DFT results

Crystal & System & Method & Wiberg bond index (WBI) for the Si-N bond to the departing group & IAO-derived charge of the silicon center [e] & Leaving-nitrogen IAO charge [e] \\
\hline
fourth transition state in the aqueous cleavage of the Si-N bond of Si(NH2)F2-N(SiH3)2 (a cluster model of silicon nitride) by HF2⁻ with NH4⁺ & 3 further explicit waters, etchant at 1 mol/L, its parts already together, associative path; at this point: H transfer & ωB97M-V/SMD//B3LYP-D4 & 0.52 & 1.91 & -1.19 \\